First-principles data

When In vacancy in Ag2InBS4 (I-4) (in the growth that favours it most) is calculated with r2SCAN with HSE06 band edges, the defect formation enthalpy with the Fermi energy at midgap is 1.88 eV.
We ran DFT-r2SCAN on a self-trapped hole polaron in CdBeS2 (cadmium beryllium sulfide) (Pna2_1) (remark: no self-trapped carrier was found) and found that its self-trapping energy is 0.00 eV.
When B on Si's site next to F on O's site in α-quartz SiO2 (P3221) is calculated with PBE0, the binding energy for B_Si⁻ + F_O⁺ ⇌ (B_Si–F_O)⁰ (energy released on pairing) is 3.21 eV.
When a random alloy of VFeO3 (R-3c) is calculated with DFT-HSE06, the calculated band gap is 1.99 eV.
When the vanadium–zirconium anti-site defect pair in Zr3V3C (zirconium vanadium carbide) (Fd-3m) (charge: 0) is calculated with DFT-r2SCAN, the energy cost of swapping two nearby atoms is 1.17 eV.
We ran DFT-HSE06 on the (010) facet of Bi2 Co1 O7 S1 (Pbcm) (terminated by a half layer of O over Co, from the bulk band edges) and found that its EA is 3.47 eV.
When the (10-1) facet of double perovskite Sr2CaMoO6 (terminated by O over O and O) is calculated with DFT-r2SCAN, the energy of filled surface states above the top of the valence band is 1.02 eV and the isotropic part of the surface stress tensor (positive for tension) is 1.3 N/m.
We ran DFT-HSE06 on the (100) facet of BiCuMgS3 (bismuth copper magnesium sulfide) (P2_1/m) (terminated by S over Mg, from the bulk band edges) and found that its ionization potential (IP) is 5.17 eV.
When Cl on O's site in C9H5CrNO4 (P21/c) (site 4e at 0.45 0.62 0.05) is calculated with r2SCAN+rVV10 with HSE06 band edges, the charge-state transition level (+/0) referenced to the VBM is 0.77 eV, the donor ionization energy (+/0) is 1.93 eV, the acceptor ionization energy (0/-) is 2.15 eV and the charge-state transition level (0/-) under the CBM is 0.54 eV.
We ran DFT-r2SCAN on the (100) surface of YCr4Al8 (I4/mmm) (ending in YAl4 over Al) and found that its electron work function is 4.26 eV.
We ran DFT-r2SCAN on the (100) surface of Ga2Si2O7 (P21/c) (ending in O over Ga, O and Si) and found that its E_surf is 0.81 J m⁻².
We ran DFT-r2SCAN on a random alloy of Gd0.875Y0.125NbO4 (C2/c) and found that its average magnitude of the local Gd spin moment (atomic spheres) is 6.88 μB.
When a substitutional arsenic impurity at the sulfur site in Bi4Cu4S9 (bismuth copper sulfide) (Pnma) (4c site at fractional coordinates (0.19, 0.25, 0.25), growth optimized for forming this defect) is calculated with r2SCAN with HSE06 band edges, the ΔE_f(q = -1) with the Fermi energy at the VBM is 1.56 eV.
When the (0001) facet of Ca4MnF10 (calcium manganese fluoride) (R-3m) (terminated by F over Ca, F, F, Ca, F and F) is calculated with r2SCAN+U, the sphere-integrated magnetisation of the outermost manganese atoms is 4.36 μB.
When C24H16Cu4N30 (P-1) is calculated with DFT-HSE06, the calculated electronic band gap of a single layer is 1.83 eV.
We ran r2SCAN with HSE06 band edges on a substitutional nitrogen impurity at the oxygen site in YBiO4 (yttrium bismuth oxide) (P2/c) (Wyckoff position 4g (0.25, 0.45, 0.98), in equilibrium with the host's decomposition products) (remark: further charges may be stable) and found that its ΔE_f(q = +3) with the Fermi energy at the VBM is 0.10 eV, its ΔE_f(q = +2) with the Fermi energy at the VBM is 1.57 eV, its ΔE_f(q = +1) with the Fermi energy at the VBM is 3.06 eV, its ΔE_f(q = 0) with the Fermi energy at the VBM is 5.09 eV and its ΔE_f(q = -1) with the Fermi energy at the VBM is 6.95 eV.
We ran r2SCAN+rVV10 with HSE06 band edges on a substitutional chlorine impurity at the sulfur site in Ge1 In1 S3 (P-31m) (remark: further charges may be stable) and found that its charge-state transition level (+/-) referenced to the VBM is 1.44 eV and its charge-state transition level (+/-) under the CBM is 0.47 eV.
We ran r2SCAN with HSE06 band edges on a missing tellurium atom in Ca1 O5 Te2 (P2_1/c) (at (0.26, 0.68, 0.22) on a 4e lattice site) and found that its N_unpaired (q = +3) is 1, its N_unpaired (q = +1) is 1, its N_unpaired (q = 0) is 2, its N_unpaired (q = -1) is 1, its N_unpaired (q = -2) is 0.00 and its N_unpaired (q = -3) is 1.
When a native lutetium interstitial in Lu3AlO6 (lutetium aluminum oxide) (Cmc2_1) (growth conditions most conducive to defect formation) is calculated with r2SCAN with HSE06 band edges, the ΔE_f(q = +3) with the Fermi energy at the VBM is -4.85 eV, the ΔE_f(q = +2) with the Fermi energy at the VBM is -0.76 eV, the ΔE_f(q = +1) with the Fermi energy at the VBM is 3.13 eV, the ΔE_f(q = 0) with the Fermi energy at the VBM is 8.45 eV, the ΔE_f(q = -1) with the Fermi energy at the VBM is 14.26 eV and the ΔE_f(q = -2) with the Fermi energy at the VBM is 19.45 eV.
When a neutral B vacancy in hP12-WB2 (P63/mmc) (site 2b at 0 0 0.25, B-rich) is calculated with DFT-r2SCAN, the E_f (unrelaxed) is -0.54 eV and the total moment difference (final − initial) is 0.0 μB.
When a disordered solid solution of Pd0.746Al0.254 (Fm-3m) is calculated with DFT-r2SCAN, the formation enthalpy is -0.56 eV per atom.
When Mg on Y's site in xenotime YPO4 (I41/amd) is calculated with r2SCAN with HSE06 band edges (remark: further charges may be stable), the ZPL (e⁻ capture at q = 0) is 6.46 eV, the Franck–Condon shift for electron capture at charge 0 is 1.35 eV, the avg. phonon energy (e⁻ capture at q = 0) is 77 meV, the lower-bound Huang-Rhys factor for capture of an electron by the defect with charge 0 is 17.5, the classical barrier for nonradiative electron capture in the 0 charge state is 4.83 eV and the peak emission energy E_em for electron capture at charge 0 (if radiative) is 5.11 eV.
In experiments on GaAs (F-43m), the defect level above the valence band is 0.239 eV (for Ag, acceptor), the defect level above the valence band is 0.23 eV (for Ag, acceptor, substitutional, DLTS) and the defect level above the valence band is 0.238 eV (for Ag, acceptor, second of two levels). We ran r2SCAN with HSE06 band edges on a substitutional silver impurity at the gallium site in GaAs (gallium arsenide) (remark: further charges may be stable) and found that its acceptor ionization energy (0/-) is 0.25 eV, its charge-state transition level (0/-) under the CBM is 1.10 eV, its charge-state transition level (-/2-) referenced to the VBM is 0.63 eV and its charge-state transition level (-/2-) under the CBM is 0.72 eV.
When a native oxygen interstitial in Sc2WO6 (scandium tungsten oxide) (P4_2/mnm) (growth conditions most conducive to defect formation) is calculated with r2SCAN with HSE06 band edges (remark: further charges may be stable), the ΔE_f(q = 0) with the Fermi energy at the VBM is 2.65 eV, the ΔE_f(q = -1) with the Fermi energy at the VBM is 5.08 eV and the ΔE_f(q = -2) with the Fermi energy at the VBM is 6.60 eV.
We ran DFT-r2SCAN on the titanium–zirconium anti-site defect pair in ordered PbZr0.25Ti0.75O3 (I4mm) (charge: 0) and found that its energy cost of swapping two nearby atoms is -0.12 eV.
When a neutral missing oxygen atom in scheelite-type ScVO4 (I4_1/a) (oxygen chemical potential at its upper limit) is calculated with DFT-r2SCAN, the E_f (unrelaxed) is 5.38 eV and the total moment difference (final − initial) is 2 μB.
We ran DFT-HSE06 on a substitutional arsenic impurity at the phosphorus site in Li3P7 (lithium phosphide) (P2_12_12_1) (Wyckoff position 4a (0.03, 0.93, 0.23)) and found that its charge-state transition level (0/2-) referenced to the VBM is 2.22 eV and its charge-state transition level (0/2-) under the CBM is 0.32 eV.
When Sb vacancy in IrSbS (Pbca) is calculated with r2SCAN with HSE06 band edges (remark: further charges may be stable), the N_unpaired (q = +2) is 1, the N_unpaired (q = +1) is 2, the N_unpaired (q = 0) is 1 and the N_unpaired (q = -1) is 0.00.
We ran DFT-HSE06 on the (011) facet of Rb2PdSe2 (rubidium palladium selenide) (Immm) (terminated by Rb over Se, from the bulk band edges) and found that its ionization potential (IP) is 3.73 eV.
When the (110) surface of ScMoF6 (Fm-3m) (ending in half a plane of F over ScMoF2, from the bulk band edges) is calculated with DFT-HSE06, the EA is 3.93 eV.
We ran DFT-r2SCAN on the (001) facet of Ag1 Al3 As2 Se2 (P-4m2) (terminated by a half layer of Ag over Se, from the bulk band edges) and found that its EA is 3.39 eV.
We ran DFT-r2SCAN on the (0001) surface of LaFeN2 (P3121) (ending in half a plane of La over N, from the bulk band edges) and found that its ionization potential (IP) is 3.44 eV.